Computed values

We ran r²SCAN+rVV10 on CsRb4CuP2 [P6_3/mmc] and found that its effective mass of electrons in the (001) plane is 0.37 m₀ and its electron effective mass along the c axis is 0.23 m₀.
When KSr2AcTe4 [P2/m] is calculated with r²SCAN+rVV10, the electron mass parallel to the b-axis is 0.29 m₀, the [101]-direction electron mass is 0.31 m₀ and the [10−1]-direction electron mass is 3.5 m₀.
When NbS2Br2 [P-1] is calculated with r²SCAN+rVV10, the effective mass mn* for electrons 6° away from [1−10] is 0.71 m₀, the effective mass mn* for electrons 3° away from [110] is 1.8 m₀ and the me* (5° from c*) is 14 m₀.
When ThHTeI [R3m] is calculated with r²SCAN+rVV10, the effective mass of electrons in the (001) plane is 1.0 m₀ and the electron effective mass along the c axis is 1.6 m₀.
When LaMg2TaN4 [Pmn2_1] is calculated with r²SCAN, the conduction-band effective mass along a is 0.43 m₀, the electron mass parallel to the b-axis is 0.67 m₀ and the electron effective mass along the c axis is 0.70 m₀.
When In10SnS14 [Pm] is calculated with r²SCAN, the electron mass parallel to the b-axis is 0.43 m₀, the conduction-band effective mass at 5° from the c axis is 0.52 m₀ and the me* (5° from a*) is 0.84 m₀.
We ran r²SCAN+rVV10 on orthorhombic CuGeO3 [Pmma] and found that its electron mass parallel to the b-axis is 1.4 m₀, its electron effective mass along the c axis is 16 m₀ and its conduction-band effective mass along a is 30 m₀.
We ran r²SCAN on PrWN3 [R3c] and found that its effective mass of electrons in the (001) plane is 1.2 m₀ and its electron effective mass along the c axis is 0.86 m₀.
When FrNiPS4 [I4/mcm] is calculated with r²SCAN+rVV10, the effective mass of electrons in the (001) plane is 1.4 m₀ and the electron effective mass along the c axis is 1.2 m₀.
We ran r²SCAN+rVV10 on stannite Ag2CdSnSe4 and found that its effective mass of electrons in the (001) plane is 0.046 m₀ and its electron effective mass along the c axis is 0.078 m₀.
We ran r²SCAN on SrPtIrO6 [P312] and found that its effective mass of electrons in the (001) plane is 4.8 m₀.
When Cs4HClF2 [P2/m] is calculated with r²SCAN+rVV10, the electron mass parallel to the b-axis is 0.66 m₀, the me* (2° from c*) is 0.74 m₀ and the me* at 2° from a is 0.96 m₀.
We ran r²SCAN on BiCu2VO6 [P-1] and found that its me* at 2° from a is 2.5 m₀, its effective mass mn* for electrons 2° away from [01−1] is 6.5 m₀ and its effective mass mn* for electrons 25° away from [111] is 40 m₀.
When Tl3TbEr2Se6 [C2/m] is calculated with r²SCAN+rVV10, the conduction-band effective mass along a is 0.62 m₀, the electron mass parallel to the b-axis is 0.65 m₀ and the effective electron mass along c* is 1.1 m₀.
We ran r²SCAN+rVV10 on YAlSe3 [Pm] and found that its me* (4° from c*) is 0.34 m₀, its electron mass parallel to the b-axis is 0.46 m₀ and its me* at 4° from a is 1.9 m₀.
We ran r²SCAN on AgIn2F7 [R-3m] and found that its effective mass of electrons in the (001) plane is 0.44 m₀ and its electron effective mass along the c axis is 0.42 m₀.
We ran r²SCAN on Na3Np3ZrS8 [R-3m] and found that its effective mass of electrons in the (001) plane is 0.34 m₀ and its electron effective mass along the c axis is 1.6 m₀.
We ran r²SCAN+rVV10 on C10H23N2O2PS2 [P-1] and found that its effective mass mn* for electrons 12° away from [101] is 6.5 m₀, its effective mass mn* for electrons 19° away from [10−1] is 9.6 m₀ and its effective electron mass at 21° to the b* axis is 19 m₀.
When Sr2B2O5 [P-1] is calculated with r²SCAN, the effective mass mn* for electrons 16° away from [110] is 0.50 m₀, the effective mass mn* for electrons 17° away from [1−10] is 0.57 m₀ and the me* (12° from c*) is 0.67 m₀.
We ran r²SCAN+rVV10 on C8H4FN3O3 [P-1] and found that its effective mass mn* for electrons 11° away from [101] is 3.3 m₀, its effective mass mn* for electrons 19° away from [110] is 10 m₀ and its effective mass mn* for electrons 21° away from [1−1−1] is 18 m₀.
When FeVO4 [Pnc2] is calculated with r²SCAN+U, the conduction-band effective mass along a is 1.5 m₀, the electron mass parallel to the b-axis is 2.5 m₀ and the electron effective mass along the c axis is 6.1 m₀.
When Cs2RbCd2Cl7 [I4/mmm] is calculated with r²SCAN+rVV10, the effective mass of electrons in the (001) plane is 0.35 m₀ and the electron effective mass along the c axis is 1.7 m₀.
We ran r²SCAN on LiAcVN3 [Cmcm] and found that its electron effective mass along the c axis is 0.33 m₀, its conduction-band effective mass along a is 0.42 m₀ and its electron mass parallel to the b-axis is 2.6 m₀.
We ran r²SCAN+rVV10 on Rb5TlI6 [C2/m] and found that its conduction-band effective mass along a is 0.80 m₀, its electron mass parallel to the b-axis is 0.82 m₀ and its effective electron mass along c* is 3.6 m₀.
We ran r²SCAN on Na3ZrF7 [Cm] and found that its conduction-band effective mass at 16° from the c axis is 28 m₀, its electron mass parallel to the b-axis is 40 m₀ and its me* (16° from a*) is 45 m₀.
When CsMnGaF6 [Imma] is calculated with r²SCAN+U, the conduction-band effective mass along a is 0.51 m₀, the electron effective mass along the c axis is 0.53 m₀ and the electron mass parallel to the b-axis is 0.53 m₀.
When CoV2Se4 [C2/m] is calculated with r²SCAN, the electron mass parallel to the b-axis is 1.4 m₀, the me* at 4° from a is 2.1 m₀ and the me* (4° from c*) is 2.8 m₀.
We ran r²SCAN on BaYON [Pca2_1] and found that its conduction-band effective mass along a is 0.37 m₀, its electron effective mass along the c axis is 0.45 m₀ and its electron mass parallel to the b-axis is 0.52 m₀.
We ran r²SCAN on HoErY2N4 [P2/m] and found that its electron mass parallel to the b-axis is 0.20 m₀, its [10−1]-direction electron mass is 0.21 m₀ and its [101]-direction electron mass is 0.22 m₀.
We ran r²SCAN+U on CsBe2MoF8 [R-3] and found that its effective mass of electrons in the (001) plane is 46 m₀.
When Tl2MoOF5 [I4mm] is calculated with r²SCAN+U+rVV10, the effective mass of electrons in the (001) plane is 3.6 m₀ and the electron effective mass along the c axis is 5.2 m₀.
We ran r²SCAN on Bi3InMo2O12 [C2/c] and found that its conduction-band effective mass at 8° from the c axis is 1.4 m₀, its me* (8° from a*) is 5.8 m₀ and its electron mass parallel to the b-axis is 15 m₀.